Relaxed structures from a DFT study of the ligand transfer F* + SiHCl(CH3)2 → Cl* + SiHF(CH3)2, which hands Cl to a top Hf atom (originally bonded to 6 F) on HfF4(100)

They can include metastable forms and reference structures, such as a clean host or a free molecule. Learned potentials proposed many of the starting structures, and made any amorphous part.

A slab (C2ClF128H7Hf32Si), relaxed in r2SCAN+rVV10 with the first 54 atoms held:
171
Lattice="12.5099 0 0 -3.1301 12.1119 0 0 0 30" pbc="T T F"
F 6.862 3.337 6
F -0.847 4.198 6.009
F -0.958 9.393 6
F 3.844 10.254 6.009
F 12.185 1.041 6.611
F 3.534 3.062 6.595
F 4.365 7.097 6.611
F 8.224 9.118 6.595
F 9.27 5.714 6.898
F 1.45 11.769 6.898
F 7.005 0.626 7.086
F -0.815 6.682 7.086
F 9.272 3.13 7.294
F 1.452 9.186 7.294
Hf 7.364 2.529 7.61
Hf 10.753 4.718 7.566
Hf -0.456 8.585 7.61
Hf 2.933 10.774 7.566
F 1.586 2.205 8.095
F 6.276 8.261 8.095
F 4.196 5.037 8.199
F 8.885 11.093 8.199
F 5.468 2.561 8.308
F 10.158 8.617 8.308
F 11.482 2.902 8.389
F 3.661 8.958 8.389
Hf -0.117 1.059 8.47
Hf 3.429 3.119 8.461
Hf 4.573 7.115 8.47
Hf 8.118 9.175 8.461
F 7.421 4.031 8.985
F -0.319 5.206 9.028
F -0.399 10.087 8.985
F 4.371 11.262 9.028
F 1.973 4.347 9.243
F 6.662 10.404 9.243
F 10.512 0.708 9.254
F 3.602 1.217 9.28
F 8.157 1.512 9.276
F 6.129 6.044 9.302
F 2.691 6.764 9.254
F 8.292 7.274 9.28
F 0.337 7.568 9.277
F -1.691 12.1 9.302
F 9.638 5.04 9.384
F 1.818 11.096 9.384
F 0.243 1.979 10.409
F 4.248 3.604 10.396
Hf 7.881 5.522 10.368
Hf 1.084 5.927 10.354
F 4.932 8.034 10.409
F 8.938 9.661 10.396
Hf 0.06 11.578 10.368
Hf 5.774 11.983 10.354
F 7.16 0.307 11.42
F 0.609 4.204 11.449
F 6.288 4.6 11.413
F 2.782 5.402 11.415
F -0.669 6.362 11.406
F -1.537 10.658 11.412
F 7.468 11.457 11.414
F 4.664 0.402 11.498
F 2.288 0.924 11.517
F 9.437 1.513 11.519
F 8.667 3.916 11.468
F 9.352 6.439 11.511
F 6.98 6.98 11.522
F 1.617 7.563 11.521
F 0.834 9.967 11.457
F 5.302 10.258 11.452
F 0.002 0.391 12.347
Hf 0.916 2.274 12.334
Hf 4.388 4.43 12.313
F 4.695 6.449 12.349
Hf 5.604 8.326 12.335
Hf 9.073 10.484 12.311
F 2.787 3.085 12.363
F 7.47 9.141 12.372
F 5.169 2.577 12.738
F 11.423 2.57 12.717
F 3.603 8.63 12.702
F 9.855 8.625 12.734
F 2.508 10.812 13.042
Hf 5.953 0.714 13.112
F 7.553 2.062 13.106
Hf 9.429 2.867 13.129
F 10.342 4.752 13.096
Hf 10.659 6.767 13.111
F -0.268 8.128 13.085
Hf 1.611 8.928 13.122
F 0.901 3.621 13.924
F 5.703 4.775 13.929
F -0.193 5.793 13.923
F 5.57 9.674 13.932
F -2.126 10.812 13.918
F 4.021 0.515 13.99
F 9.721 0.967 14.019
F 1.617 1.219 14.023
F 8.091 4.192 14.013
F 3.182 4.915 13.971
F 8.717 6.589 14.001
F 1.926 7.057 14.041
F 6.297 7.28 14.048
F 0.261 10.237 14.017
F 7.859 10.972 13.972
F 4.44 11.824 13.966
F 6.068 1.458 15.04
F -1.72 7.491 15.04
F 2.368 9.295 15.028
F 10.173 3.173 15.055
Hf 1.444 5.273 15.081
Hf 7.17 5.695 15.099
Hf 6.104 11.32 15.072
Hf -0.672 11.737 15.084
F 2.298 3.652 16.036
F 7.026 9.701 16.001
F 8.307 0.783 16.146
F -0.178 4.425 16.128
F -2.455 12.093 16.122
F 6.764 3.911 16.181
F 8.931 5.201 16.19
F 5.397 5.979 16.203
F 0.509 6.823 16.174
F -1.102 9.974 16.188
F 4.547 10.457 16.206
F 1.075 11.27 16.201
F 2.819 1.164 16.403
F 2.804 6.049 16.443
F 7.52 7.192 16.451
F 7.443 12.088 16.467
Hf 6.866 2.012 16.973
Hf 10.476 4.097 16.975
Hf -0.938 8.058 16.976
Hf 2.632 10.161 16.979
F 11.523 2.259 17.114
F 4.864 2.439 17.092
F 3.534 8.284 17.097
F 9.551 8.441 17.062
F 6.194 0.076 17.333
F 8.794 2.898 17.287
F 0.938 8.978 17.263
F 10.896 6.113 17.356
Hf 12.024 0.43 17.831
Hf 7.63 8.837 17.832
Hf 2.864 2.671 17.858
Hf 4.25 6.511 17.851
F 3.869 4.495 18.093
F 5.764 7.878 18.075
F 8.993 10.554 18.122
F 1.287 1.167 18.369
F 1.409 3.728 18.502
F 6.562 10.262 18.545
F 6.834 2.219 18.848
F 10.608 4.001 18.844
F -1.002 8.246 18.843
F 2.727 10.112 18.85
F 5.898 5.588 18.998
F 3.611 1.976 19.448
F 8.159 7.895 19.388
F 11.136 0.723 19.454
Cl 3.072 6.91 19.816
H 8.738 5.602 20.046
H 8.237 3.891 20.073
C 8.123 4.862 20.557
Si 6.362 5.371 20.631
H 5.328 3.154 20.789
H 4.166 4.421 21.225
H 6.145 6.724 21.18
C 5.208 4.109 21.302
H 8.512 4.767 21.574
H 5.431 3.953 22.361

A slab (C2ClF128H7Hf32Si), relaxed in r2SCAN+rVV10 with the first 54 atoms held:
171
Lattice="12.5099 0 0 -3.1301 12.1119 0 0 0 30" pbc="T T F"
F 6.862 3.337 6
F -0.847 4.198 6.009
F -0.958 9.393 6
F 3.844 10.254 6.009
F 12.185 1.041 6.611
F 3.534 3.062 6.595
F 4.365 7.097 6.611
F 8.224 9.118 6.595
F 9.27 5.714 6.898
F 1.45 11.769 6.898
F 7.005 0.626 7.086
F -0.815 6.682 7.086
F 9.272 3.13 7.294
F 1.452 9.186 7.294
Hf 7.364 2.529 7.61
Hf 10.753 4.718 7.566
Hf -0.456 8.585 7.61
Hf 2.933 10.774 7.566
F 1.586 2.205 8.095
F 6.276 8.261 8.095
F 4.196 5.037 8.199
F 8.885 11.093 8.199
F 5.468 2.561 8.308
F 10.158 8.617 8.308
F 11.482 2.902 8.389
F 3.661 8.958 8.389
Hf -0.117 1.059 8.47
Hf 3.429 3.119 8.461
Hf 4.573 7.115 8.47
Hf 8.118 9.175 8.461
F 7.421 4.031 8.985
F -0.319 5.206 9.028
F -0.399 10.087 8.985
F 4.371 11.262 9.028
F 1.973 4.347 9.243
F 6.662 10.404 9.243
F 10.512 0.708 9.254
F 3.602 1.217 9.28
F 8.157 1.512 9.276
F 6.129 6.044 9.302
F 2.691 6.764 9.254
F 8.292 7.274 9.28
F 0.337 7.568 9.277
F -1.691 12.1 9.302
F 9.638 5.04 9.384
F 1.818 11.096 9.384
F 0.243 1.979 10.409
F 4.248 3.604 10.396
Hf 7.881 5.522 10.368
Hf 1.084 5.927 10.354
F 4.932 8.034 10.409
F 8.938 9.661 10.396
Hf 0.06 11.578 10.368
Hf 5.774 11.983 10.354
F 7.158 0.309 11.417
F 0.61 4.203 11.449
F 6.287 4.602 11.414
F 2.781 5.401 11.414
F -0.668 6.359 11.406
F -1.538 10.657 11.412
F 7.468 11.456 11.415
F 4.665 0.403 11.496
F 2.288 0.923 11.517
F 9.435 1.511 11.522
F 8.664 3.914 11.467
F 9.352 6.442 11.509
F 6.979 6.98 11.521
F 1.62 7.564 11.518
F 0.836 9.97 11.458
F 5.301 10.258 11.453
F 0.002 0.391 12.347
Hf 0.916 2.275 12.334
Hf 4.386 4.43 12.314
F 4.693 6.449 12.348
Hf 5.604 8.326 12.335
Hf 9.074 10.484 12.31
F 2.787 3.084 12.363
F 7.47 9.141 12.371
F 5.17 2.577 12.738
F 11.422 2.57 12.713
F 3.603 8.631 12.703
F 9.854 8.625 12.733
F 2.506 10.812 13.049
Hf 5.954 0.713 13.109
F 7.554 2.062 13.111
Hf 9.431 2.869 13.132
F 10.342 4.753 13.085
Hf 10.658 6.767 13.11
F -0.268 8.126 13.075
Hf 1.611 8.926 13.123
F 0.898 3.622 13.926
F 5.699 4.775 13.931
F -0.2 5.791 13.932
F 5.575 9.67 13.935
F -2.125 10.814 13.918
F 4.451 11.822 13.95
F 4.016 0.515 13.981
F 9.728 0.973 14.025
F 1.615 1.221 14.023
F 8.092 4.194 14.012
F 3.179 4.913 13.971
F 8.72 6.588 14.003
F 1.922 7.053 14.036
F 6.294 7.276 14.047
F 0.26 10.231 14.02
F 7.861 10.97 13.975
F 6.064 1.444 15.039
F -1.712 7.504 15.033
F 2.367 9.287 15.03
F 10.183 3.186 15.052
Hf 1.441 5.271 15.085
Hf 7.166 5.693 15.098
Hf 6.105 11.323 15.068
Hf -0.67 11.74 15.082
F 2.299 3.649 16.035
F 7.019 9.712 16.018
F 8.302 0.772 16.138
F -0.176 4.425 16.144
F -2.457 12.103 16.118
F 6.759 3.905 16.172
F 8.923 5.205 16.195
F 5.403 5.972 16.221
F 0.516 6.829 16.174
F -1.097 9.987 16.194
F 4.544 10.456 16.2
F 1.086 11.273 16.192
F 2.824 1.162 16.403
F 2.81 6.046 16.441
F 7.517 7.201 16.435
F 7.439 12.097 16.474
Hf 6.869 2.008 16.971
Hf 10.466 4.108 16.985
Hf -0.936 8.064 16.972
F 9.554 8.449 17.032
Hf 2.635 10.161 16.978
F 4.867 2.431 17.096
F 3.539 8.283 17.097
F 11.51 2.273 17.156
F 6.198 0.074 17.341
F 8.794 2.888 17.255
F 10.899 6.124 17.347
F 0.94 8.983 17.265
Hf 12.027 0.431 17.831
Hf 7.644 8.826 17.826
Hf 2.868 2.671 17.858
Hf 4.244 6.513 17.86
F 3.885 4.491 18.087
F 5.768 7.871 18.079
F 8.998 10.552 18.106
F 1.289 1.174 18.364
F 1.419 3.736 18.504
F 6.586 10.224 18.604
F 6.856 2.221 18.843
F -1.014 8.268 18.836
F 2.738 10.107 18.849
F 10.519 4.041 18.858
F 5.844 5.629 19.09
F 8.204 7.833 19.341
F 3.608 1.974 19.45
F 11.165 0.693 19.473
Cl 2.987 6.89 19.785
H 7.828 4.936 20.349
H 5.489 3.012 20.658
Si 6.43 5.293 20.658
H 6.712 7.696 21.154
C 5.406 3.902 21.28
H 4.354 4.187 21.347
C 6.242 6.841 21.635
H 5.192 7.064 21.826
H 5.743 3.641 22.287
H 6.733 6.695 22.602
